We ran HSE06 on a learned potential's paths on S interstitial migration in BeCd3S4 (No. 121) (path: the easiest) and found that its diffusion barrier is 0.44 eV.